rutile germania, As_Ge-H_i complex, charge +1, spin 1/2, about C1 symmetry, nucleus: Ge with 6 O at 1.85 to 1.91 Å, 3.41 Å from the atom with the most spin by HSE06 (remark: this charge is never the stable one) -> ⁷³Ge quadrupolar coupling constant 17.2 MHz, η 0.54, net unpaired spin inside the atomic Voronoi polyhedron 0.006 electrons, s-orbital spin population in the atom's PAW sphere 0.004 electrons, net p-electron spin within the atom's projector augmented-wave sphere 0.002 electrons, atomic d spin population ρd (PAW sphere) 0.001 electrons
surface obtained by adding 10.2 Cl atoms per nm² to pristine Si(100) with tilted dimers in p(2×2) order, one impact of a neutral 35 eV Ar atom, normal incidence aimed 1.55 Å from one Cl and 1.81 Å from another, these lying 0.7 Å and 1.9 Å below the top respectively, slab at 0 K, host's highest atom as depth zero with negative values above it by r²SCAN molecular dynamics (remark: one trajectory, not a mean) -> projectile kinetic energy Ek at time 1 fs 35.03 eV, projectile kinetic energy Ek at time 6 fs 34.96 eV, projectile kinetic energy Ek at time 11 fs 34.36 eV, projectile kinetic energy Ek at time 16.1 fs 31.76 eV, projectile kinetic energy Ek at time 21.5 fs 26.98 eV, projectile kinetic energy Ek at time 27.4 fs 24.33 eV
α-quartz silicon dioxide, Mg_Si-Li_i complex, total magnetic moment 1 μB for q = 0 and 0 μB for q = -1 by r2SCAN -> ΔQ (0/-1) 1.75 amu^½ Å, max. atomic displacement, 0/-1 0.18 Å
hydroxylated monoclinic ZrO2(-111), with 4.5 bridging OH per nm², C atom (in C5H5Zr; bonded to H, 2 C and Zr; one of 5 alike) of the adsorbed product of the step O-H* + (O)2Zr(C5H5)(NMe2)* → (O)3Zr(C5H5)* + HNMe2 (earlier: ZrCp(NMe2)3 binds at O-H and loses NMe2 as HNMe2, then the grafted group loses NMe2 as HNMe2 to another O-H), coverage 0.75 per nm² by r²SCAN ΔSCF on r²SCAN+rVV10 geometries (remark: not checked against measurements; the product may have lower forms) -> C 1s CLS vs. gaseous ZrCp(NMe2)3 (C bonded to H, 2 C and Zr) -0.30 eV, initial-state part of the C 1s shift (relative to C bonded to H, 2 C and Zr in gaseous ZrCp(NMe2)3) 0.45 eV, final-state (screening) part of the C 1s shift (relative to C bonded to H, 2 C and Zr in gaseous ZrCp(NMe2)3) -0.75 eV
amorphous In-Ga-Zn-O (In:Ga:Zn = 3:2:1), In atom (bonded to 5 O at 2.06 to 2.20 Å) (the lower in coupling of 2 such), defect-free, melt-quenched sample 8 by LAK on r²SCAN geometries (remark: such values missed their lab check, which had only other elements; a learned potential made the glass; the sign means little, as η is near 1) -> ¹¹⁵In quadrupole coupling C_Q (eQV_zz/h) 173 MHz
vitreous WO3, reaction W-O + H2S → W-SH + H-O of one molecule with one W-O bond, at one 1.7 Å bond picked for a low transition state, with the attacked W bonded to 4 O, and the leaving O to 1 W by PBE0-D3(BJ) on r²SCAN+rVV10 geometries (remark: a learned potential made the glass; its cells are open ones, with large voids; the attacked bond doesn't fully break) -> computed transition-state band gap at Γ 3.53 eV, computed supercell band gap at Γ in the product state 3.53 eV
rupture of the Si–Si bond in SiH(SiH3)F-SiH3 (a cluster representing silicon) on acid hydrolysis with H3O⁺ in aqueous medium, extra explicit waters: 3, etchant: 1 M, mechanism: associative by r²SCAN-D4/SMD//B3LYP-D4 (remark: this method missed its lab check; probably too high, as the hydronium must stay beside the bond) -> effective activation Gibbs energy at 25 °C (maximum rise above the lowest preceding minimum, reactants included) 150.2 kJ/mol, log10 of the reaction rate per bond in 1/s from the Eyring equation at 25 °C with 1 M etchant -13.5
bare monoclinic HfO2(-111) slab, one impact of a neutral 25 eV Xe atom, target at 0 K, bombarded at normal incidence, line of incidence 0.80 Å from O (1.2 Å below the surface) and 1.59 Å from Hf (1.2 Å below), depth zero at the highest host atom, negative on the vacuum side by r²SCAN molecular dynamics (remark: one trajectory, not a mean) -> PE gain (t = 60.2 fs) 12.21 eV, PE gain (t = 80.1 fs) 12.67 eV, PE gain (t = 163.8 fs) 16.28 eV, PE gain (t = 220.8 fs) 13.35 eV, PE gain (t = 247.8 fs) 12.82 eV, PE gain (t = 301.6 fs) 8.72 eV
cubic zirconium monocarbide (Fm-3m), gold interstitial migration by RPBE on r²SCAN geometries (remark: not checked against measurements) -> barrier to long-range 3D migration 3.18 eV, transition-state solution energy of Au, highest saddle, vs. elemental bulk Au 9.58 eV, energy of the true interstitial relative to the lowest-energy configuration, in which it occupies a host site 2.59 eV, migration barrier for purely interstitial diffusion, without occupying a host lattice site 0.59 eV
V-doped SiGe (F-43m, 3.7×10²⁰ cm⁻³, 1.56% of Si sites substituted), ordered alloy, periodic dopants in charge state q = 0, undoped lattice parameters from r2SCAN, w/o SOC by LAK on r²SCAN geometries (remark: the same calculation in HSE06 missed its lab check) -> conductivity effective mass of the undoped host with the same number of holes in the rigid-band model 0.314 m0, unscreened intraband plasma energy ħω_p of the dopant-free host with the Fermi level rigidly shifted to the same hole density 1.27 eV
one In adatom at the triangular-microfaceted B step of the Cu(111) surface by RPBE (remark: the same calculation in r2SCAN+rVV10 missed its lab check on metal adatoms) -> adsorption energy at the step foot, relative to the free atom (negative = bound) -2.540 eV
amorphous In-Zn oxide (In:Zn = 5:1), O atom (bonded to 4 In; to 3 In without the defect; 2.89 Å from the defect) at interstitial H (charge -1; as H on metal; nearest metals Zn at 1.8 Å, In at 2.0 Å, In at 3.3 Å, In at 3.3 Å and In at 3.4 Å) by LAK on r²SCAN geometries (remark: such values missed their lab check; a learned potential made the glass; usually not the lowest form at this charge) -> oxygen-17 quadrupolar coupling C_Q 2.88 MHz
adsorbed N atom on Ti5Si3(0001) with mixed Si–Ti termination by RPBE//rev-vdW-DF2 (remark: the same calculation in rev-vdW-DF2 missed its lab check; the program warned about an electronic state; an adsorbed atom has sunk below the surface) -> formation energy ΔEf with respect to gaseous NH3 and H2 -2.66 eV
amorphous-phase InGaZnO4, O atom (bonded to 1 In, 2 Ga and 1 Zn; 2.59 Å from the defect) at an O vacancy holding one H (charge -1; as H on metal; the missing O was bonded to 2 Ga and 1 Zn; nearest metals Ga at 1.5 Å, Ga at 1.5 Å, Zn at 2.0 Å, Zn at 3.8 Å and In at 3.8 Å) by HSE06 on r²SCAN geometries (remark: such values missed their lab check; a learned potential made the glass; metals trap two of the electrons, and in HSE06 such forms are almost never as stable as charge +1) -> oxygen-17 quadrupolar coupling C_Q 4.04 MHz
tetragonal diplatinum silicide (I4/mmm), cleavage along the (110) plane by r2SCAN (remark: this method missed its lab check; leaves out plastic flow and lattice trapping) -> ideally brittle (Griffith) mode I toughness, minimised over crack front orientation 0.94 MPa m^0.5, maximum Griffith mode-I fracture toughness over crack-front directions 0.95 MPa m^0.5
gaseous SnMe3(OAc), name: (acetato)trimethyltin by G0W0@ωB97X-D3(BJ)//ωB97X-D3(BJ) (remark: not checked against measurements) -> vertical ionization energy from occupied level 8 (counted from the HOMO, degenerate levels as one) 14.1 eV, vertical ionization energy from occupied level 9 (counted from the HOMO, degenerate levels as one) 14.3 eV, vertical ionization energy from occupied level 10 (counted from the HOMO, degenerate levels as one) 14.8 eV, vertical ionization energy from occupied level 11 (counted from the HOMO, degenerate levels as one) 15.7 eV, vertical ionization energy from occupied level 12 (counted from the HOMO, degenerate levels as one) 16.0 eV, vertical ionization energy from occupied level 13 (counted from the HOMO, degenerate levels as one) 18.4 eV
amorphous In-Ga-O with In:Ga = 2:1, O atom (bonded to 3 In and 1 Ga; 3.04 Å from the defect) at interstitial H (charge -1; as H on metal; nearest metals In at 1.8 Å, In at 2.0 Å, In at 3.0 Å, In at 3.4 Å and Ga at 3.5 Å) by r2SCAN (remark: such values missed their lab check; a learned potential made the glass; usually not the lowest form at this charge; includes a lasting rearrangement of the glass; the sign means little, as η is near 1) -> oxygen-17 quadrupolar coupling C_Q -1.47 MHz, quadrupole asymmetry parameter η 0.97
BaF2 (Fm-3m), fluorite-type structure, in shear on (111) along [11-2], other stresses relaxed by r2SCAN (remark: past the first instability in r2SCAN) -> volumetric strain at a shear strain of 28% 0.1 %, volumetric strain at a shear strain of 31.5% 0.6 %, volumetric strain at a shear strain of 35% 1.4 %
amorphous In-Zn oxide (In:Zn = 2:1), O atom (bonded to 3 In at 2.15 to 2.19 Å), defect-free, quenched sample 7 by LAK on r²SCAN geometries (remark: such values missed their lab check; a learned potential made the glass) -> oxygen-17 quadrupolar coupling C_Q 2.81 MHz
amorphous In-Zn oxide (In:Zn = 1:2), O atom (bonded to 2 In and 2 Zn at 1.95 to 2.39 Å), defect-free, quenched sample 6 by r²SCAN with semicore states (remark: such values missed their lab check; a learned potential made the glass) -> oxygen-17 quadrupolar coupling C_Q 2.64 MHz
SiCl4 adsorbed on Si-terminated tetragonal MoSi2(112) precovered with 1.8 C6H6 per nm², in-plane cell area 1.65 nm² by RPBE//rev-vdW-DF2 (remark: the same calculation in rev-vdW-DF2 missed its lab check on clean surfaces; the clean surface's cell may differ in width) -> change in adsorbate binding energy from the clean surface (positive = weakened, negative = strengthened) 0.05 eV
bare Al(111) surface, O atom (bonded to C and Si; O-C 1.44 Å, O-Si 1.61 Å; one of 2 alike) of intact adsorbed Si(OEt)4, surface coverage 0.91 nm⁻² by r²SCAN on r²SCAN+rVV10 geometries -> ground-state partial charge on O from Bader analysis -1.39 e
unsupported (110) slab of rutile TiO2 (space group P42/mnm) containing 6 cation layers, 2×1 lateral cell (38 Å²), no adsorbates, 1 substitutional La at Ti sites and 1 H_i, dopants in cation layer 1 from the surface by r²SCAN on r²SCAN+rVV10 geometries (remark: not checked against measurements) -> solution energy (taking up hexagonal La2O3 and H2O and giving off rutile TiO2) -0.203 eV per La, E_vac offset change vs. undoped film (dopant-side face − far face) -2.72 eV
(0001) surface of AlN with 3/4 of the first-layer aluminum atoms bonded to OH and 1/4 to H2O, etch step *Al + *OH + HCl(g) → *Al-Cl + H2O(g) (HCl turning OH into H2O), simulation cell of 1.00 nm² by r²SCAN+rVV10 (remark: other bonds change too; the polar slab has an unscreened field; the saddle covers only a later part of the step; the saddle may be that of another motion; the surface is metastable, as it has a lower form) -> zero-point correction to the activation barrier (from the start of the path) 0.01 eV, ZPE correction to the transition-state energy relative to the separated reactants 0.13 eV
tetragonal copper dialuminide (I4/mcm), randomly distributed substitutional Pt on Cu sites, c = 2.9/100 per lattice site, or 9% relative to Cu sites only by LDA on PBEsol geometries -> DOS at EF 0.34 states/(eV atom)
bixbyite In2O3 (Ia-3), Zn on In's site, on the In site with 6 O neighbours at a mean 2.19 Å, net spin 2 μB at charge +1 and 1 μB at charge 0 by HSE06 (remark: the same atoms are lower as another defect; such barriers missed their lab check, and real ones can be far lower) -> Marcus barrier for electron capture in charge state +1 0.38 eV
tetragonal Nb4N3 (I4/mmm), titanium diffusing by the vacancy mechanism, Nb sublattice, paired with V_Nb, rich limits at the elemental references or the onset of spontaneous vacancy formation, other compounds not considered by PBEsol on r²SCAN geometries (remark: the same calculation in r2SCAN missed its lab check; diffusion in real samples may be far faster) -> diffusion activation energy at the equilibrium vacancy concentration under Nb-rich conditions 5.81 eV, diffusion activation energy at the equilibrium vacancy concentration under N-rich conditions 3.77 eV
phosphorus vacancy near the interface of Al2O3 with the In-terminated (001) surface of InP, 1.9 Å into the InP from interface 2, the lower cation-terminated (001) face of InP against Al2O3, at a site bonded to 4 In by HSE06 (remark: one site in one model; this method missed its lab check) -> 115In isotropic hyperfine interaction at the main spin-bearing atom, charge state -2 4155.9 MHz
solid Cr(C9H12O3)(CO)3 (C9H12O3 has SMILES COc1cc(OC)cc(OC)c1), molecular crystal, space group R3c, Z = 2 in the primitive cell by PBE0-D4//rev-vdW-DF2 (remark: the same calculation in rev-vdW-DF2 missed its lab check on differences between like compounds; melting and decomposition are ignored; this method overstates metal-organics' vapor pressures, on average over tenfold) -> log10 of the 25 °C saturation vapor pressure in Pa -3.1, log10 of the 125 °C saturation vapor pressure in Pa 1.9, log10 of the 175 °C saturation vapor pressure in Pa 3.5, log10 of the 225 °C saturation vapor pressure in Pa 4.9, sublimation point at 1 Torr 404 K
alpha-gallium(III) nitride, B_Ga-v_Ga complex, charge -1, C1 symmetry, local vibrational mode: the 4th highest of 6 found about its light atoms, in a phonon gap by r2SCAN (remark: its lab check passed, but had no case like this) -> ¹¹B→¹⁰B isotope shift of the harmonic frequency for the defect's B atom 4.4 1/cm
CH adsorbate on a tetragonal WSi2(112) slab with Si termination and a pre-existing Cl adlayer of 4.8 atoms nm⁻², in-plane cell area 1.24 nm² by RPBE//rev-vdW-DF2 (remark: the same calculation in rev-vdW-DF2 missed its lab check on clean surfaces) -> formation energy ΔEf with respect to gaseous CH4 and H2 1.35 eV
layered hexagonal (held flat) AlN with Mg on 6.25% of the cation sites and compensating vacancies on 2.08% of the N sites, stress-free, one quasi-random Al45Mg3N47 cell by LDA (remark: not checked against measurements) -> ΔE vs. wurtzite (B4) 121.4 meV per formula unit